DFT results

formula, case, theory, average bond length of Li in the domain interior [angstrom], average lithium bond length at the domain wall [angstrom], mean lithium bond length at the transition state of the moving domain wall [angstrom]
180° wall between polar domains on the (21-30) plane of wurtzite LiI, "at +3% biaxial strain transverse to the polar axis, IDB* domain wall, kink-to-kink distance 2½ cells, step carried by the kinks already present", r2SCAN+rVV10, 2.785, 2.788, 2.784